Simulation summary

According to DFT (PBEsol), a neutral interstitial xenon atom (Xe_{i}) in ZrSc2O [Cmmm, orthorhombic] (36-atom cell) has a density of states within about 0.4 eV of the Fermi level of 0.769 states/eV per atom.
At the DFT (r2SCAN) level, Sc3RuCoAlGa3 [P-6] shows a density of states within about 0.4 eV of the Fermi level of 0.539 states/eV per atom and an energy of mixing from Sc3RuCoGa4 and Sc3RuCoAl4 in the P-6 structure of 33.95 meV/atom.
According to DFT (r2SCAN), Ga substituting for Ge in CuTiGe [I4/mmm] (1 in 18) has a density of states within about 0.4 eV of the Fermi level of 0.421 states/eV per atom.
According to HISS, chromium at the manganese position (CrMn) in θ-MnN [I4/mmm, tetragonal] (1 in 16) has a density of states within about 0.4 eV of the Fermi level of 0.161 states/eV per atom, a spin polarisation near the Fermi level of 18.32 %, a net spin moment of the cell of 0.639 μB and a largest spin moment on one atom of 3.774 μB.
At the r2SCAN+SOC level, mercury at the gallium position (HgGa) in GaIr2Y5 [Fmmm, orthorhombic] (1 in 4) shows a density of states within about 0.4 eV of the Fermi level of 0.835 states/eV per atom.
At the hybrid DFT (HSE06) level, a neutral interstitial oxygen atom (O_{i}) in Pd2Ca4N [I4/mmm, tetragonal] (35-atom cell) shows a density of states within about 0.4 eV of the Fermi level of 0.279 states/eV per atom.
According to rVV10, Li substituting for Ti in ZrTiTe4 [P2/m] (1 in 4) has a density of states within about 0.4 eV of the Fermi level of 0.460 states/eV per atom.
At the DFT (r2SCAN) level, Sn3Pd6Sr3AsP2 [Fmm2, orthorhombic] shows a density of states within about 0.4 eV of the Fermi level of 0.423 states/eV per atom and an energy of mixing from SrPd2SnP and SrPd2SnAs in the I4mm structure of -5.313 meV/atom.